First-principles data

interstitial N at the coincidence interface of B20 CoSi(001) with two sheets of graphene, one solute atom per 0.77 nm², matched at 4:15 surface cells, rotated by 15°, graphene strained by 0.8% and -3%; rev-vdW-DF2 (remark: not checked against measurements; an idealized interface, with no sites tried inside the graphene; the interface was relaxed in a higher electronic state); E_seg at the most stable site, relative to a bulk CoSi interstitial site (negative = bound): -2.52 eV